Calculated properties

* Nb3FeCu (Fmmm), -0.75% biaxial strain in the (001) plane: PET-MAD-S 1.6 (machine-learned potential) cell volume per atom 16 A^3/atom
* Fe5Ga (P4/mmm): PET-OMat-S (machine-learned potential) C44 92.17 GPa, Poisson's ratio ν_H in the Hill approximation 0.295